At the optB88-vdW on rev-vdW-DF2 geometries level, an ordered monolayer of the sulfonic acid C18H38O3S (R-SO3H → RSO3* + ½ H2, R = octadecyl) on adsorbate-free Cu(111) surface (1-molecule cell, 4.55 molecules/nm²) (remark: this kind of calculation missed its lab check; such changes were mostly too negative; noisy by about 0.05 eV) shows a change in work function on coating of -1.45 eV.